DFT results

crystal  symmetry  case  method  remark  result
AgCu4(101) surface  P4/mmm  10.6-Å-thick slab  EAM (force field)  -  surface energy 1.30 J/m²
YRuSi(100) surface  P4/nmm  18.7-Å-thick slab  HSE06  -  density of states within about 0.2 eV of the Fermi level 0.555 states/eV per atom
Mg3La4Ag  P4/mmm  neutral La interstitial, 32-atom cell  PBEsol  -  density of states within about 0.4 eV of the Fermi level 0.968 states/eV per atom
La3RhAl3Ge2  P31m  neutral Ge vacancy, 27-atom cell, from the pure elements  vdW-DF2  doubtful: it includes the strain energy of another functional's geometry  defect formation energy 1.51 eV
Mg2Hg4MnZnTe8  I-42m  -  PBEsol  -  volume 32.6 Å³ per atom
AlSiS3  P-31m  -  r²SCAN+D3(BJ)  -  hole mass (harmonic mean over directions) 1.329 m_e; shear modulus (Hill average) 24.14 GPa; Young's modulus (Hill average) 60.87 GPa; elastic constant C11 177.2 GPa; elastic constant C12 42.42 GPa; elastic constant C13 6.58 GPa
Mg2Rh  P-62m  substitutional silver on the magnesium site (12-fold site), 1-in-18 replacement  BEEF-vdW  -  density of states within about 0.4 eV of the Fermi level 0.366 states/eV per atom
Pb5Sn2S7  P-1  neutral vacancy on the lead sublattice (site 3 of 3), relative to the pure elements, supercell of 28 atoms  LDA  doubtful: it includes the strain energy of another functional's geometry  defect formation energy 1.84 eV
LaCoN3(100) surface  P-1  8.1-Å-thick slab  BLYP  -  ionization potential 2.38 eV
2H-LiTaS2  -  substitutional magnesium on the lithium site, 1-in-8 replacement  LDA  -  calculated widest gap near the Fermi level 0.460 eV; calculated gap between filled and empty levels 0.000 eV
Ag2CuIn4  C2/m  (001) surface, 10.8 Å film  r²SCAN+rVV10+SOC  -  work function 4.08 eV
CaPdIn  P31m  substitutional gold on the palladium site (next to 3 Ca and 6 In), 1-in-9 replacement  r²SCAN+SOC  doubtful: it includes the strain energy of another functional's geometry  substitution energy 0.14 eV
Ti4C2O  C2/m  (001) surface, 13.9 Å film  r2SCAN  -  work function 4.52 eV
Nb6WRh  I4/mmm  neutral vacancy on the tungsten sublattice, relative to the pure elements, supercell of 32 atoms  PET-OMat-S (machine-learned potential)  -  defect formation energy 1.97 eV
BiSbSeTe2  -  substitutional germanium on the antimony site in a sheet, 1-in-7 replacement  r2SCAN  -  lattice constant a 4.245 Å; height between the outermost atoms 7.169 Å; mean distance from the doped site to its 6 nearest neighbours 2.952 Å; change in area per atom -1.047 %
K2CuIrH6(11-20) surface  P-3m1  5.6-Å-thick slab  r²SCAN+D3(BJ)  -  ionization potential 3.25 eV
Ir3PtAl4  P4/mmm  -  PBEsol  -  volume 13.7 Å³ per atom
IrCoGe2  Fm-3m  (110) surface, 6.3 Å film  PET-OMat-S (machine-learned potential)  -  surface energy 0.57 J/m²
Y2Co2Ga(100) surface  Cmmm  5.6-Å-thick slab  PBEsol  -  density of states within about 0.2 eV of the Fermi level 1.024 states/eV per atom; spin polarisation near the Fermi level -23.44 %; largest spin moment on one atom 0.755 μB
MnFeAs(110) surface  F-43m  7.7-Å-thick slab  r2SCAN  doubtful  density of states within about 0.2 eV of the Fermi level 0.621 states/eV per atom; spin polarisation near the Fermi level 22.45 %; largest spin moment on one atom 4.035 μB
Sr2AgAl  P21/m  (010) surface, 7.0 Å film  PBEsol  -  surface energy 0.67 J/m²
LiSnBr3  Cmc2_1  isolated sheet, 2-layer slab  r²SCAN+rVV10  -  ionization potential 6.60 eV
BaAs2P(001) surface  C2/m  13.5-Å-thick slab  SCAN+rVV10  -  calculated band gap 0.59 eV
CsAsH  C2/m  neutral vacancy on the hydrogen sublattice, relative to the pure elements, supercell of 54 atoms  LDA  -  defect formation energy 0.71 eV
VSiSb  P4/nmm  (100) surface, 5.3 Å film  r²SCAN+rVV10  doubtful  density of states within about 0.2 eV of the Fermi level 0.353 states/eV per atom
NbV2W3Mo6  Cmmm  -  PBEsol  -  density of states within about 0.4 eV of the Fermi level 0.553 states/eV per atom; shear modulus (Hill average) 117.8 GPa; Young's modulus (Hill average) 308.2 GPa; Poisson's ratio (Hill average) 0.308; longitudinal speed of sound in a polycrystal 5.938 km/s; transverse speed of sound in a polycrystal 3.129 km/s
WRhPt3Ni  Cmcm  (010) surface, 14.0 Å film  AM05  -  calculated band gap 0.00 eV
Ge2Bi2S2Te3  R3m  neutral vacancy on the tellurium sublattice (next to 3 Ge), 36-atom supercell  DD-PBE0  -  calculated widest gap near the Fermi level 0.309 eV; calculated gap between filled and empty levels 0.047 eV
CrRh2  -  (10-10) slab, ≈12 Å thick, Rh → Pd substitution at the outermost Rh sites  PBEsol  -  net moment 0.24 μB per atom
In2CoNiSb2  R3m  -  MACE-MPA-0 (machine-learned potential)  -  energy of formation -0.11 eV per atom
CrZn4  -  (110) film, about 13 Å thick ({210} on the underlying cubic axes), with Cd for the outermost Zn  r2SCAN  -  net moment 0.74 μB per atom
HgTeSe2  C2/m  isolated sheet, 3-layer slab  HSEsol  -  calculated smallest direct gap 1.196 eV